Computed values

| Crystal | Symmetry | Case | Theory | Remark | Result |
|---|---|---|---|---|---|
| GaP (gallium monophosphide) | F-43m | PKA on the Ga sublattice, 13.1 eV PKA bonded to 4 P, 144-atom supercell, 0 K, recoil along [-1 1 0.2], 43° from the direction to a bonded neighbor, impact parameter 0.5 Å relative to the Ga atom 3.8 Å ahead, single trajectory | r²SCAN molecular dynamics | - | time to peak potential energy 125.4 fs; distance between the recoiling atom and its original site at the time of maximum PE 3.49 Å; shortest Ga-Ga interatomic distance in the supercell during the trajectory 2.11 Å; closest approach between any gallium atom and any phosphorus atom in the cell 1.94 Å; shortest P-P interatomic distance in the supercell during the trajectory 3.01 Å |
| SiO2 | - | recoiling Si atom, α-quartz structure, bonded to 4 O, 180-atom cell at 0 K, kicked about 3° off [10-10], 50° from pointing at a bonded neighbour, on a line that passes 1.0 Å from the O atom 4.0 Å ahead, one trajectory after a recoil of 35.7 eV | r²SCAN molecular dynamics | - | time to peak potential energy 31.3 fs; distance between the recoiling atom and its original site at the time of maximum PE 3.29 Å; shortest O-O interatomic distance in the supercell during the trajectory 2.16 Å; closest approach between any oxygen atom and any silicon atom in the cell 1.34 Å; shortest Si-Si interatomic distance in the supercell during the trajectory 1.84 Å |
| WS2 | - | recoiling S atom, 2H polytype, bonded to 3 W, 168-atom cell at 0 K, at r2SCAN+rVV10's lattice, kicked about 3° off [11-20], 47° from pointing at a bonded neighbour, on a line that passes 0.2 Å from the S atom 3.2 Å ahead, one trajectory after a recoil of 24.8 eV | r²SCAN molecular dynamics | - | time to peak potential energy 77.9 fs; distance between the recoiling atom and its original site at the time of maximum PE 3.46 Å; shortest S-S interatomic distance in the supercell during the trajectory 1.53 Å; closest approach between any sulfur atom and any tungsten atom in the cell 1.85 Å; shortest W-W interatomic distance in the supercell during the trajectory 2.81 Å |
| InGaZnO$_4$ (indium gallium zinc oxide) | - | PKA on the O sublattice, layered Ga/Zn-ordered phase, axes b < a < c, first shell 1 Ga and 3 In, N = 182, 0 K, initial velocity along [-0.93 1 -0.13], 51° from the nearest neighbour bond, O atom 3.3 Å along the track at 0.7 Å impact parameter, one trajectory, recoil energy 20.6 eV | r²SCAN molecular dynamics | may be off, as a trajectory didn't conserve energy well | time to peak potential energy 102.6 fs; distance between the recoiling atom and its original site at the time of maximum PE 5.54 Å; shortest Ga-Ga interatomic distance in the supercell during the trajectory 2.83 Å; closest approach between any gallium atom and any indium atom in the cell 3.09 Å; closest approach between any gallium atom and any oxygen atom in the cell 1.59 Å; closest approach between any gallium atom and any zinc atom in the cell 2.69 Å |
| Si2N2O | - | recoiling N atom, sinoite structure, axes c < b < a, bonded to 3 Si, 200-atom cell at 0 K, kicked along [0.71 -0.33 1], 32° from pointing at a bonded neighbour, on a line that passes 0.9 Å from the Si atom 1.4 Å ahead, one trajectory after a recoil of 29.7 eV | r²SCAN molecular dynamics | - | time to peak potential energy 49.8 fs; distance between the recoiling atom and its original site at the time of maximum PE 4.87 Å; shortest N-N interatomic distance in the supercell during the trajectory 2.05 Å; closest approach between any nitrogen atom and any oxygen atom in the cell 1.41 Å; closest approach between any nitrogen atom and any silicon atom in the cell 1.23 Å; shortest O-O interatomic distance in the supercell during the trajectory 2.31 Å |